DFT results

According to r2SCAN meta-GGA, RbGd<sub>2</sub>CuTe<sub>4</sub> (space group No. 63) has a spin-spiral stabilization energy relative to the most stable collinear configuration of 0.0 meV per magnetic atom, a deviation from collinearity of the nearest mutually rotated spins in the spin spiral of 0.00 ° and a spin rotation per unit length along the spiral propagation direction of 0 ° per nm.

According to r2SCAN meta-GGA, the Sc<sub>4</sub>AuAl<sub>3</sub> (103) surface (space group No. 123) has a surface formation energy of 1.38 J/m².

According to r2SCAN meta-GGA, the La<sub>3</sub>Th<sub>3</sub>Si<sub>4</sub> (131) surface (space group No. 38) has a surface formation energy of 1.10 J/m².

According to r2SCAN meta-GGA, the NbMo<sub>5</sub> (131) surface (space group No. 65) has a workfunction of 4.48 eV.